DFT results

## YPtAs (#187)
rSCAN results
formation enthalpy: -1.4 eV per atom

## KNa2SbS2Se2 (#42)
r2SCAN meta-GGA results
formation enthalpy: -1.0 eV per atom

## Sr2TiAlO6 (#225)
rSCAN results
remark: doubtful: it includes the strain energy of another functional's geometry
formation enthalpy: -3.2 eV per atom

## BaBiBS4 (#12)
r2SCAN+D3(BJ) results
remark: doubtful: it includes the strain energy of another functional's geometry
formation enthalpy: -1.2 eV per atom